We ran r2SCAN on Pt$_5$CoW$_2$ [Amm2] (remark: doubtful: a missing or small moment may come from starting with too little spin, or none) and found that its enthalpy of mixing ΔH$_{mix}$ from the P63/mmc end members WCo$_3$ and WPt$_3$ is 27.74 meV/atom.